{"formula": "V2FePt9", "sg": "P4/mmm, No. 123", "xc": "PET-OMat-S (machine-learned potential)", "bulk modulus B [GPa]": 220}
{"formula": "Ca4NiPd3Zn2", "sg": "C2, No. 5", "xc": "PBEsol", "bulk modulus B [GPa]": 70}
{"formula": "W2Ru5Pt", "sg": "Amm2, No. 38", "xc": "PBEsol", "bulk modulus B [GPa]": 340}
{"formula": "RaMgPH", "sg": "P3m1, No. 156", "xc": "PBEsol", "bulk modulus B [GPa]": 43}
{"formula": "RaAgSF", "sg": "P4/nmm, No. 129", "xc": "PET-MAD-S 1.6 (machine-learned potential)", "bulk modulus B [GPa]": 50}
{"formula": "Ba2MnGa2O6", "sg": "R-3m", "xc": "SevenNet-l3i5 (machine-learned potential)", "bulk modulus B [GPa]": 71}
{"formula": "B1 BaS", "xc": "HSE06", "bulk modulus B [GPa]": 44, "measured": "bulk modulus = 55.6 GPa"}
{"formula": "BaZrTi2O7", "sg": "C2", "xc": "rigid-ion Morse (force field)", "bulk modulus B [GPa]": 96}
{"formula": "BaMgO2", "sg": "P4/mmm, No. 123", "xc": "HSE06", "bulk modulus B [GPa]": 95}
{"formula": "Ni9GaGe2", "sg": "I4/mmm, No. 139", "case": "67% unlike-species pairs, I4/mmm ordering", "xc": "SevenNet-l3i5 (machine-learned potential)", "bulk modulus B [GPa]": 189}
{"formula": "MnWB", "sg": "P4/mbm, No. 127", "xc": "HISS", "remark": "doubtful", "bulk modulus B [GPa]": 196}
{"formula": "Zr2BC", "sg": "Cmcm", "case": "on the lattice of Zr2BN", "xc": "r2SCAN", "bulk modulus B [GPa]": 240}
{"formula": "Sc4AsS3", "sg": "I4/mmm, No. 139", "xc": "MACE-MPA-0 (machine-learned potential)", "bulk modulus B [GPa]": 101}
{"formula": "K3NaAu2Sb2", "sg": "Pm", "xc": "SevenNet-0 (machine-learned potential)", "bulk modulus B [GPa]": 15}
{"formula": "CoReAs2", "sg": "P63/mmc, No. 194", "xc": "HSE12s", "remark": "doubtful: it relaxed to a cell whose proportions differ from the given one's by over 8%", "bulk modulus B [GPa]": 194}
{"formula": "Sc4SnTe4", "sg": "C2/m, No. 12", "xc": "PET-OMAD-S (machine-learned potential)", "bulk modulus B [GPa]": 45}
{"formula": "Tl2MnSiTe4", "sg": "I-42m, No. 121", "xc": "MACE-MPA-0 (machine-learned potential)", "bulk modulus B [GPa]": 24}
{"formula": "CrRhTe", "sg": "Cmcm, No. 63", "case": "under 4 GPa pressure", "xc": "rVV10", "bulk modulus B [GPa]": 85}
{"formula": "MgMnRu2", "sg": "R-3m, No. 166", "xc": "r2SCAN", "bulk modulus B [GPa]": 166}
{"formula": "ZrMnGaC", "sg": "P-6m2, No. 187", "xc": "PET-OMat-S (machine-learned potential)", "bulk modulus B [GPa]": 134}
{"formula": "Ru2CoNiAl4", "sg": "P4mm, No. 99", "case": "keeping the Ru2PtNiAl4 lattice", "xc": "PBEsol", "bulk modulus B [GPa]": 154}
{"formula": "CaPdPO6", "sg": "P312, No. 149", "xc": "HSE06", "bulk modulus B [GPa]": 132}
{"formula": "Zr3Pt4P4", "sg": "I-42m, No. 121", "xc": "r2SCAN", "bulk modulus B [GPa]": 128}
{"formula": "CaPd2GeSi", "sg": "P4/nmm", "xc": "PBEsol", "bulk modulus B [GPa]": 110}